K3CoF6 [P21/c, No. 14], anion: F | r²SCAN+U | hydrolysis energy (forming HF) -0.20 eV per H₂O
ZnTiF6 [R-3, No. 148] | DFT-r2SCAN | hydrolysis energy (forming HF) 0.56 eV per H₂O